Simulation summary

Zr4GaC3 (P63/mmc), dilute Rh solute; PBEsol; enthalpy of solution of Rh substituting for Ga: 0.15 eV; ΔH_sol(Rh on Ga site) at saturation: 1.23 eV; Rh_Ga defect relaxation volume ΔV_rel: -4.6 Å3
GaN2Ti4 (No. 63), single rhodium impurity atom; r²SCAN; enthalpy of solution of Rh substituting for Ga: -0.69 eV; ΔH_sol(Rh on Ga site) at saturation: 0.54 eV; Rh_Ga defect relaxation volume ΔV_rel: -0.1 Å3